Simulation summary

Within r2SCAN on HSE06 geometries, the complex formed by a sulfur substitutional on carbon and a vacant silicon site in 4H-SiC (P63mc) (4H polytype, charge 0, spin 1, on the hexagonal site of C and the hexagonal site of Si, about Cs symmetry, nucleus: C with 3 Si at 1.83 Å, with the most spin, mean of 2 alike) (remark: in a test radical the isotropic part was over 25% off the all-electron value) is found to have a ¹³C isotropic hyperfine parameter a_iso of 72.8 MHz and a b(¹³C) (where A∥ = a + 2b) of 25.4 MHz. Within r2SCAN meta-GGA, the complex formed by a boron substitutional on aluminum and a scandium substitutional on aluminum in wurtzite AlN (P63mc) (charge 0, C1 symmetry, local vibrational mode: the 2nd highest of 2, mostly of atoms other than the defect's B, in a phonon gap) (remark: its lab check passed, but had no case like this) is found to have an isotopic shift Δν in the harmonic approximation (¹⁰B relative to ¹¹B at the B atom of the defect) of 1.3 cm⁻¹. A surface Hf atom (bonded to 6 O; 0.8 Å below the adsorbate-free surface's top heavy atom) beside intact adsorbed SiMe3(NHSiMe3) on bare monoclinic-phase HfO2 (001) substrate (adsorbate coverage of 0.95 per nm²) was studied in HSE06 ΔSCF on r2SCAN+rVV10 geometries (remark: its lab check passed, but had no case like this; the surface is metastable, as it has a lower form; its calibration, in a metal, may not carry over; at best metastable, as a reacted form is lower; a bond of the surface opens; less sure for a transition metal in a compound), where its BE(Hf 4f7/2) relative to E_vac of the surface prior to adsorption (single-line experimental calibration) equals 21.85 eV. A carbon substitutional on arsenic in cubic AlGa7As8 (F-43m) (ordered alloy, 16e, local environment 1Al+3Ga, average bond 2.45 Å) was studied in DD-RSH-CAM + a hydrogenic model with r2SCAN's band mass (remark: spin-orbit coupling matters here, and is left out; this method missed its lab check), where its (0/−) thermodynamic transition level above the valence band edge equals 0.04 eV and its (0/−) thermodynamic transition level below the conduction band edge equals 1.67 eV.